DFT results

Compound; System; Theory; Remark; net Bader charge of the molybdenum atom in the ground state [e]; Final-state partial charge on Mo from Bader analysis, including the charge of the core hole [e]
bare Mo(110); "surface Mo atom (bonded to 10 Mo, and to Al of the adsorbate; 0.1 Å below the adsorbate-free surface's top heavy atom) beside intact adsorbed AlMe2(OiPr), coverage 0.89 per nm²"; r2SCAN on r2SCAN+rVV10 geometries; at best metastable, as a reacted form is lower; -0.52; -0.95